First-principles data

RPBE//rev-vdW-DF2 run on the reaction MoOI2* → MoOI* + I* on Mo(110) precovered with 10.7 O per nm², 1.12 nm² cell (remark: the layer rearranges into a higher form than its reference, and a lower one may exist; an adsorbed state may be short-lived; the layer has a lower arrangement that the search missed; the barrier may be too high, as the path starts above the reactants' lowest state; no saddle, and the path may rise further) finished: Ea along the proposed path (from the adsorbed reactant) = 2.04 eV
r²SCAN+rVV10//rev-vdW-DF2 run on the reaction cyclo[CCCHCHCH]* → CCHCHCHC* on Ru(10-11) (remark: the same calculation in rev-vdW-DF2 missed its lab check; no saddle, as the path falls straight to the products) finished: Ea along the proposed path (from the adsorbed reactant) = 0.76 eV